| Compound | Symmetry | System | Theory | Remark | Formation enthalpy [eV per atom] |
|---|---|---|---|---|---|
| Ta3Al2C | P4_132 | - | N12 | - | -0.53 |
| Cd2ZnS2Se | Cmc2_1 | - | r2SCAN | - | -0.84 |
| Sr3LiAu2Sn3 | R32 | - | HSE06 | - | -0.67 |
| Sc4TiIn5 | P4/mmm | - | PBEsol | - | -0.44 |
| AuCuS4 | P2/c | - | r2SCAN | - | -0.12 |
| AuBiO2 | P21/m | - | r2SCAN | - | -0.82 |
| In5GaTeSe5 | Cm | 2D form, layer count 1 | rVV10 | - | -0.37 |
| CaZrN2 | Imma | - | r2SCAN-L | doubtful: it includes the strain energy of another functional's geometry | -1.60 |
| MoGeSi | P4/nmm | - | r2SCAN | - | -0.31 |
| MgSnAt4 | C2/m | - | rVV10 | - | -0.79 |
| Mo2Re2S5Se3 | Pm | - | LDA | doubtful: it includes the strain energy of another functional's geometry | -0.67 |
| BaGe2 | P4_332 | - | PBEsol | - | -0.53 |